Computed values

Within RPBE-D3//r2SCAN+rVV10, WCl$_6$ adsorbed on OH-terminated amorphous HfO$_2$ (6.7 OH nm⁻²) (coverage 0.84 per nm², reacted: split into WCl5 (on Hf and O) and Cl (on Hf), 1 W-Cl bond opened) (remark: not checked against measurements; one small patch, and a learned potential made the glass; other products may be lower) is found to have an E$_{ads}$ for reactive adsorption from the gas phase (negative if exothermic) of -2.54 eV. C$_2$H$_4$ adsorbed on H-terminated Si(110), with one H on each top Si atom (coverage 0.80 per nm², reacted: C2H5 (with H from the surface, on Si)) was studied in rev-vdW-DF2//r2SCAN+rVV10 (remark: not checked against measurements; other products may be lower), where its E$_{ads}$ for reactive adsorption from the gas phase (negative if exothermic) equals -1.45 eV. Sb(NMe2)3 adsorbed on α-cristobalite SiO2(101) with 4.9 single silanols per nm² (coverage 0.61 per nm², reacted: SbC6H19N3 (with H from the surface, on O)) was studied in r2SCAN+rVV10 (remark: this method missed its lab check; other products may be lower), where its E$_{ads}$ for reactive adsorption from the gas phase (negative if exothermic) equals -1.32 eV. SiMe3Cl adsorbed on bare α-Al2O3(0001) (coverage 0.73 per nm², reacted: split into SiC3H9 (on O) and Cl (on Al), 1 Si-Cl bond opened) was studied in HSE06-D3//r2SCAN+rVV10 (remark: not checked against measurements; other products may be lower), where its E$_{ads}$ for reactive adsorption from the gas phase (negative if exothermic) equals -2.34 eV. Within rev-vdW-DF2//r2SCAN+rVV10, ClF$_3$ on the Ge(100)-(2×1):H surface, one H on every dimer atom (coverage 0.78 per nm², reacted: split into FCl (on H) and 2 × F (on Ge), 2 Cl-F bonds opened) (remark: not checked against measurements; other products may be lower) is found to have an E$_{ads}$ for reactive adsorption from the gas phase (negative if exothermic) of -4.93 eV. Within rev-vdW-DF2//r2SCAN+rVV10, atomic O adsorbed on β-Si3N4(0001) with 6.0 Si-H and 6.0 NH per nm² (coverage 0.67 per nm², reacted: OH (with H from the surface, on Si)) (remark: not checked against measurements; other products may be lower) is found to have an E$_{ads}$ for reactive adsorption from the gas phase (negative if exothermic) of -6.63 eV. Within r2SCAN+rVV10, ZnMe2 adsorbed on Si0.5Ge0.5(100)-(2×1), with one H on each dimer atom (coverage 0.82 per nm², reacted: split into ZnCH3 (on Ge) and CH3 (on Si), 1 Zn-C bond opened) (remark: not checked against measurements; one random arrangement of the alloy; other products may be lower) is found to have an E$_{ads}$ for reactive adsorption from the gas phase (negative if exothermic) of -0.78 eV. ethanethiol adsorbed on clean Ru(0001) (coverage 0.99 per nm², reacted: split into C2H5S (on Ru) and H (on Ru), 1 S-H bond opened) was studied in vdW-DF2 (remark: the same calculation in r2SCAN+rVV10 missed its lab check; other products may be lower), where its E$_{ads}$ for reactive adsorption from the gas phase (negative if exothermic) equals -2.03 eV. MgCp2 adsorbed on bare Cu(111) (coverage 1.14 per nm², reacted: split into MgC5H5 (on Cu) and C5H5 (on Cu), 5 Mg-C bonds opened) was studied in vdW-DF2 (remark: the same calculation in r2SCAN+rVV10 missed its lab check; other products may be lower), where its E$_{ads}$ for reactive adsorption from the gas phase (negative if exothermic) equals -0.64 eV. atomic N adsorbed on chlorinated rutile TiO2(110), with 2.6 terminal Cl and 2.6 bridging Cl per nm² (coverage 0.87 per nm², reacted: NCl (with Cl from the surface, on Ti)) was studied in RPBE-D3//r2SCAN+rVV10 (remark: not checked against measurements; depends on the slab's thickness; other products may be lower), where its E$_{ads}$ for reactive adsorption from the gas phase (negative if exothermic) equals -2.05 eV. Within r2SCAN+rVV10, hydroxylated monoclinic ZrO$_2$($\bar{1}$11) (4.5 bridging OH per nm²) with adsorbed CF (coverage 0.75 per nm², reacted: split into CO (with O from the surface, on Zr) and F (on Zr), 1 C-F bond opened) (remark: not checked against measurements; other products may be lower) is found to have an E$_{ads}$ for reactive adsorption from the gas phase (negative if exothermic) of -3.69 eV. Within rev-vdW-DF2, trisilylamine adsorbed on bare TiN(100) (coverage 0.86 per nm², reacted: its N on 1 Ti, 2 of its Si on 1 N, 4 of its H on 1 Ti, rearranged, and in the adsorbate 1 Si-H bond opened and 1 Si-H bond formed) (remark: the same calculation in r2SCAN+rVV10 missed its lab check; other products may be lower) is found to have an E$_{ads}$ for reactive adsorption from the gas phase (negative if exothermic) of -2.06 eV. Within HSE06-D3//r2SCAN+rVV10, AlMe2Cl adsorbed on hydroxylated wurtzite ZnO(0001), with 5.6 bridging OH per nm² (coverage 0.92 per nm², reacted: split into AlC2H6 (on O) and Cl (on Zn), 1 Al-Cl bond opened) (remark: not checked against measurements; the slab has an unscreened polarization field; counts from the monomer, though the vapour can be largely dimers; other products may be lower) is found to have an E$_{ads}$ for reactive adsorption from the gas phase (negative if exothermic) of -4.15 eV. Cl$_2$ on a distorted clean cubic TaN(100) surface (coverage 0.65 per nm², reacted: split into 2 × Cl (on Ta), 1 Cl-Cl bond opened) was studied in rev-vdW-DF2 (remark: the same calculation in r2SCAN+rVV10 missed its lab check; the thin slab distorts; the surface is metastable, as it has a lower form), where its E$_{ads}$ for reactive adsorption from the gas phase (negative if exothermic) equals -5.54 eV. Within HSE06-D3//r2SCAN+rVV10, SiMe2(NMe2)2 adsorbed on bare rutile SnO2(110) (coverage 0.78 per nm², reacted: split into SiC4H12N (on O) and C2H6N (on Sn), 1 Si-N bond opened) (remark: not checked against measurements; depends on the slab's thickness; other products may be lower) is found to have an E$_{ads}$ for reactive adsorption from the gas phase (negative if exothermic) of -2.81 eV.